Calculated properties

## PtKRbTe2 (space group Imm2, #44), neutral missing rubidium atom (v_Rb), 40-atom cell
r²SCAN results
remark: doubtful
net spin magnetization integrated over the cell: 0.354 Bohr magnetons
maximum local spin moment: 0.057 Bohr magnetons

## Ca6SnO8 (space group Fm-3m), H substituting for O (6-fold site), 1 in 16
LDA results
remark: doubtful
net spin magnetization integrated over the cell: 0.004 Bohr magnetons
maximum local spin moment: 0.000 Bohr magnetons

## MgSeO4 (space group I-4, #82), substitutional niobium impurity at the selenium site (Nb_Se), 1 in 8
PBEsol results
net spin magnetization integrated over the cell: 1 Bohr magnetons
maximum local spin moment: 0.219 Bohr magnetons

## In2Ga3Al3N8 (space group R3m), C substituting for N (site 1 of 8), 3.12% C
AM05 results
remark: doubtful
net spin magnetization integrated over the cell: 0.369 Bohr magnetons
maximum local spin moment: 0.142 Bohr magnetons

## SrHOI (space group P63mc), S substituting for I, 1 in 8
r²SCAN results
net spin magnetization integrated over the cell: 1 Bohr magnetons
maximum local spin moment: 0.755 Bohr magnetons

## PdSe6Cl2 (space group P21/c), Te substituting for Cl, 12.5% Te
mTASK results
net spin magnetization integrated over the cell: 1.002 Bohr magnetons
maximum local spin moment: 0.374 Bohr magnetons

## Mg2SeTe (space group R3m, #160), substitutional bismuth impurity at the selenium site (Bi_Se), 1 in 16
r²SCAN results
net spin magnetization integrated over the cell: 1 Bohr magnetons
maximum local spin moment: 0.332 Bohr magnetons

## Cd5SSeTe3 (space group Cm, #8), neutral missing cadmium atom (v_Cd) (next to 1 Se and 3 Te), 30-atom cell
r²SCAN results
remark: doubtful
net spin magnetization integrated over the cell: 0.195 Bohr magnetons
maximum local spin moment: 0.040 Bohr magnetons

## MgZnSn3O8 (space group Cm), neutral Sn vacancy (site 1 of 2), 26-atom cell
WC results
net spin magnetization integrated over the cell: 4 Bohr magnetons
maximum local spin moment: 0.702 Bohr magnetons

## Sn3GeSi6 (space group R3m, #160), substitutional indium impurity at the tin site (In_Sn) (site 2 of 3), 1 in 12
r²SCAN+rVV10 results
remark: doubtful: the moment doesn't fit the electron count, so bands are partly filled on this k-mesh
net spin magnetization integrated over the cell: 0.556 Bohr magnetons
maximum local spin moment: 0.039 Bohr magnetons

## InGaZnO4 (space group R3m), Cd substituting for In, 1 in 4
r²SCAN results
net spin magnetization integrated over the cell: 1 Bohr magnetons
maximum local spin moment: 0.152 Bohr magnetons

## fergusonite NbYO4 (space group C2/c, #15), substitutional lutetium impurity at the niobium site (Lu_Nb), 1 in 4
vdW-DF2 results
net spin magnetization integrated over the cell: 2 Bohr magnetons
maximum local spin moment: 0.430 Bohr magnetons

## rhombohedral SrB2PtO6 (space group #148), Zn dopant on a B site, 1 out of 8
LMBJ results
net spin magnetization integrated over the cell: 1 Bohr magnetons
maximum local spin moment: 0.209 Bohr magnetons

## Ga2GeO5 (space group Pnnm), V substituting for Ge, 1 in 4
PBEsol results
net spin magnetization integrated over the cell: 1 Bohr magnetons

## PtSnO4 (space group I4_1md, #109), substitutional iron impurity at the platinum site (Fe_Pt), 25% Fe
MS-B86bl results
net spin magnetization integrated over the cell: 1.999 Bohr magnetons
maximum local spin moment: 1.492 Bohr magnetons

## MgCd6ZnSe8 (space group P-42m), neutral Cd vacancy (site 2 of 3), 32-atom cell
PBEsol results
remark: doubtful: the moment doesn't fit the electron count, so bands are partly filled on this k-mesh
net spin magnetization integrated over the cell: 0.557 Bohr magnetons
maximum local spin moment: 0.064 Bohr magnetons

## Mg4Zn3O7 (space group I4/mmm), Ag substituting for Zn (site 2 of 2), 6.67% Ag
PBEsol results
remark: doubtful: the moment doesn't fit the electron count, so bands are partly filled on this k-mesh
net spin magnetization integrated over the cell: 0.778 Bohr magnetons
maximum local spin moment: 0.291 Bohr magnetons

## Cu2MnZrS4 (space group Fmm2), Cd substituting for Cu, 1 in 8
r²SCAN results
net spin magnetization integrated over the cell: 1.001 Bohr magnetons
maximum local spin moment: 4.194 Bohr magnetons

## CuPdP2O7 (space group C2, #5), substitutional fluorine impurity at the oxygen site (F_O) (site 3 of 4), 1 in 21
PBEsol results
remark: not the ground state; doubtful
net spin magnetization integrated over the cell: 2 Bohr magnetons

## SnCa2O4 (space group Pbam, #55), substitutional silver impurity at the calcium site (Ag_Ca), 1 in 8
MS1 results
net spin magnetization integrated over the cell: 1 Bohr magnetons
maximum local spin moment: 0.424 Bohr magnetons

## In2Al4N5As (space group P3m1), Pb substituting for In (site 2 of 2), 1 in 8
PBEsol+SOC results
remark: doubtful
net spin magnetization integrated over the cell: 0.118 Bohr magnetons
maximum local spin moment: 0.037 Bohr magnetons

## Ga4In2PSb5 (space group P3m1, #156), neutral missing phosphorus atom (v_P), 48-atom cell
PBEsol results
remark: doubtful: the moment doesn't fit the electron count, so bands are partly filled on this k-mesh
net spin magnetization integrated over the cell: 0.544 Bohr magnetons
maximum local spin moment: 0.042 Bohr magnetons

## wurtzite BP, substitutional bromine impurity at the phosphorus site (Br_P), 4.17% Br
PBEsol results
remark: doubtful
net spin magnetization integrated over the cell: 0.136 Bohr magnetons
maximum local spin moment: 0.013 Bohr magnetons

## ScOF (space group Pnma, #62), substitutional phosphorus impurity at the oxygen site (P_O), 1 in 16
r²SCAN+rVV10 results
net spin magnetization integrated over the cell: 1 Bohr magnetons
maximum local spin moment: 0.485 Bohr magnetons

## SnNaF2Cl (space group P2_1/m, #11), neutral missing chlorine atom (v_Cl), 30-atom cell
LDA results
net spin magnetization integrated over the cell: 1.002 Bohr magnetons
maximum local spin moment: 0.289 Bohr magnetons

## InVF3 (space group Pm-3m, #221), substitutional titanium impurity at the vanadium site (Ti_V), 1 in 6
r²SCAN results
remark: doubtful: the moment doesn't fit the electron count, so bands are partly filled on this k-mesh
net spin magnetization integrated over the cell: 1.115 Bohr magnetons
maximum local spin moment: 2.418 Bohr magnetons

## Ga2CdSe2Te2 (space group C2, #5), substitutional bismuth impurity at the tellurium site (Bi_Te), 1 in 10
PBEsol results
net spin magnetization integrated over the cell: 0.926 Bohr magnetons
maximum local spin moment: 0.200 Bohr magnetons

## V2UO6 (space group P-31m, #162), neutral krypton interstitial (Kr_i), 27-atom cell
HSE06 results
remark: doubtful
net spin magnetization integrated over the cell: 10 Bohr magnetons
maximum local spin moment: 1.754 Bohr magnetons

## NbLaBa2O6 (space group P2_1/c, #14), neutral niobium-on-lanthanum antisite defect (Nb_La), 40-atom cell
r²SCAN results
remark: doubtful: the moment doesn't fit the electron count, so bands are partly filled on this k-mesh
net spin magnetization integrated over the cell: 0.888 Bohr magnetons
maximum local spin moment: 0.449 Bohr magnetons

## TiSi3O8 (space group P3, #143), substitutional boron impurity at the silicon site (B_Si) (site 2 of 3), 1 in 9
r²SCAN+D3(BJ) results
net spin magnetization integrated over the cell: 1 Bohr magnetons
maximum local spin moment: 0.189 Bohr magnetons

## wolframite-type VInO4, substitutional scandium impurity at the vanadium site (Sc_V), 1 in 4
r²SCAN+D3(BJ) results
net spin magnetization integrated over the cell: 2 Bohr magnetons
maximum local spin moment: 0.574 Bohr magnetons

## NaHF2 (space group Pnnm, #58), neutral missing fluorine atom (v_F), 32-atom cell
LDA results
net spin magnetization integrated over the cell: 1 Bohr magnetons
maximum local spin moment: 0.096 Bohr magnetons